First-principles data

r2SCAN+rVV10 gives amorphous Ge13As35Se52 (remark: a learned potential made the glass) a specific heat capacity in the harmonic approximation at 500 K of 0.318 J g⁻¹ K⁻¹ and a specific heat capacity in the harmonic approximation at 600 K of 0.320 J g⁻¹ K⁻¹.

r2SCAN meta-GGA gives amorphous Ni55Zr26W9N10 (remark: a learned potential made the glass) a specific heat capacity in the harmonic approximation at 500 K of 0.326 J g⁻¹ K⁻¹ and a specific heat capacity in the harmonic approximation at 600 K of 0.329 J g⁻¹ K⁻¹.

r2SCAN+rVV10 predicts that amorphous 34.2In2O3·65.8ZnO (remark: a learned potential made the glass) has a specific heat capacity in the harmonic approximation at 100 K of 0.193 J g⁻¹ K⁻¹, a specific heat capacity in the harmonic approximation at 150 K of 0.275 J g⁻¹ K⁻¹, a specific heat capacity in the harmonic approximation at 200 K of 0.336 J g⁻¹ K⁻¹, a specific heat capacity in the harmonic approximation at 250 K of 0.379 J g⁻¹ K⁻¹, a specific heat capacity in the harmonic approximation at 300 K of 0.409 J g⁻¹ K⁻¹ and a specific heat capacity in the harmonic approximation at 400 K of 0.446 J g⁻¹ K⁻¹.

r2SCAN+rVV10 predicts that amorphous 56.2Ta2O5·23.4HfO2·20.3ZrO2 (remark: a learned potential made the glass) has a specific heat capacity in the harmonic approximation at 500 K of 0.358 J g⁻¹ K⁻¹ and a specific heat capacity in the harmonic approximation at 600 K of 0.371 J g⁻¹ K⁻¹.

r2SCAN+rVV10 predicts that amorphous Zn61Sn32Al7 oxide (remark: a learned potential made the glass) has a specific heat capacity in the harmonic approximation at 100 K of 0.200 J g⁻¹ K⁻¹, a specific heat capacity in the harmonic approximation at 150 K of 0.290 J g⁻¹ K⁻¹, a specific heat capacity in the harmonic approximation at 200 K of 0.360 J g⁻¹ K⁻¹, a specific heat capacity in the harmonic approximation at 250 K of 0.412 J g⁻¹ K⁻¹, a specific heat capacity in the harmonic approximation at 300 K of 0.449 J g⁻¹ K⁻¹ and a specific heat capacity in the harmonic approximation at 400 K of 0.496 J g⁻¹ K⁻¹.

r2SCAN+rVV10 gives amorphous Si76Na24 oxide (remark: a learned potential made the glass; the cells have voids) a specific heat capacity in the harmonic approximation at 500 K of 0.995 J g⁻¹ K⁻¹ and a specific heat capacity in the harmonic approximation at 600 K of 1.05 J g⁻¹ K⁻¹.

r2SCAN+rVV10 predicts that amorphous Si61B33H6 (2.066 g/cc) (remark: a learned potential made the glass) has a specific heat capacity in the harmonic approximation at 500 K of 1.02 J g⁻¹ K⁻¹ and a specific heat capacity in the harmonic approximation at 600 K of 1.07 J g⁻¹ K⁻¹.

r2SCAN+rVV10 gives amorphous 26.4Ta2O5·24Nb2O5·40TiO2·9.6Ga2O3 (remark: a learned potential made the glass) a specific heat capacity in the harmonic approximation at 100 K of 0.170 J g⁻¹ K⁻¹, a specific heat capacity in the harmonic approximation at 150 K of 0.256 J g⁻¹ K⁻¹, a specific heat capacity in the harmonic approximation at 200 K of 0.324 J g⁻¹ K⁻¹, a specific heat capacity in the harmonic approximation at 250 K of 0.375 J g⁻¹ K⁻¹, a specific heat capacity in the harmonic approximation at 300 K of 0.413 J g⁻¹ K⁻¹ and a specific heat capacity in the harmonic approximation at 400 K of 0.464 J g⁻¹ K⁻¹.

r2SCAN+rVV10 gives amorphous Hf0.62Si0.38O1.687N0.209 (remark: a learned potential made the glass) a specific heat capacity in the harmonic approximation at 100 K of 0.132 J g⁻¹ K⁻¹, a specific heat capacity in the harmonic approximation at 150 K of 0.199 J g⁻¹ K⁻¹, a specific heat capacity in the harmonic approximation at 200 K of 0.253 J g⁻¹ K⁻¹, a specific heat capacity in the harmonic approximation at 250 K of 0.296 J g⁻¹ K⁻¹, a specific heat capacity in the harmonic approximation at 300 K of 0.330 J g⁻¹ K⁻¹ and a specific heat capacity in the harmonic approximation at 400 K of 0.377 J g⁻¹ K⁻¹.

r2SCAN+rVV10 gives amorphous Si57H26N17 at 2.455 g/cm³ (remark: a learned potential made the glass) a specific heat capacity in the harmonic approximation at 100 K of 0.268 J g⁻¹ K⁻¹, a specific heat capacity in the harmonic approximation at 150 K of 0.436 J g⁻¹ K⁻¹, a specific heat capacity in the harmonic approximation at 200 K of 0.582 J g⁻¹ K⁻¹, a specific heat capacity in the harmonic approximation at 250 K of 0.702 J g⁻¹ K⁻¹, a specific heat capacity in the harmonic approximation at 300 K of 0.797 J g⁻¹ K⁻¹ and a specific heat capacity in the harmonic approximation at 400 K of 0.934 J g⁻¹ K⁻¹.

r2SCAN meta-GGA predicts that amorphous Fe56B24Y20 (remark: a learned potential made the glass) has a specific heat capacity in the harmonic approximation at 500 K of 0.455 J g⁻¹ K⁻¹ and a specific heat capacity in the harmonic approximation at 600 K of 0.463 J g⁻¹ K⁻¹.

r2SCAN+rVV10 predicts that amorphous Ti60Zr25Al15 oxide (remark: a learned potential made the glass) has a specific heat capacity in the harmonic approximation at 500 K of 0.738 J g⁻¹ K⁻¹ and a specific heat capacity in the harmonic approximation at 600 K of 0.767 J g⁻¹ K⁻¹.

r2SCAN+rVV10 gives amorphous Bi58Hf24Ta18 oxide (remark: a learned potential made the glass) a specific heat capacity in the harmonic approximation at 500 K of 0.283 J g⁻¹ K⁻¹ and a specific heat capacity in the harmonic approximation at 600 K of 0.291 J g⁻¹ K⁻¹.

r2SCAN+rVV10 gives amorphous 81.8La2O3·18.2ZrO2 (remark: a learned potential made the glass) a specific heat capacity in the harmonic approximation at 500 K of 0.377 J g⁻¹ K⁻¹ and a specific heat capacity in the harmonic approximation at 600 K of 0.383 J g⁻¹ K⁻¹.

r2SCAN+rVV10 predicts that amorphous N50Si40H10 at 2.869 g/cm³ (remark: a learned potential made the glass) has a specific heat capacity in the harmonic approximation at 100 K of 0.162 J g⁻¹ K⁻¹, a specific heat capacity in the harmonic approximation at 150 K of 0.321 J g⁻¹ K⁻¹, a specific heat capacity in the harmonic approximation at 200 K of 0.473 J g⁻¹ K⁻¹, a specific heat capacity in the harmonic approximation at 250 K of 0.609 J g⁻¹ K⁻¹, a specific heat capacity in the harmonic approximation at 300 K of 0.724 J g⁻¹ K⁻¹ and a specific heat capacity in the harmonic approximation at 400 K of 0.899 J g⁻¹ K⁻¹.

r2SCAN+rVV10 predicts that amorphous As11Ge11Se62Te16 (remark: a learned potential made the glass) has a specific heat capacity in the harmonic approximation at 100 K of 0.209 J g⁻¹ K⁻¹, a specific heat capacity in the harmonic approximation at 150 K of 0.245 J g⁻¹ K⁻¹, a specific heat capacity in the harmonic approximation at 200 K of 0.263 J g⁻¹ K⁻¹, a specific heat capacity in the harmonic approximation at 250 K of 0.272 J g⁻¹ K⁻¹, a specific heat capacity in the harmonic approximation at 300 K of 0.278 J g⁻¹ K⁻¹ and a specific heat capacity in the harmonic approximation at 400 K of 0.283 J g⁻¹ K⁻¹.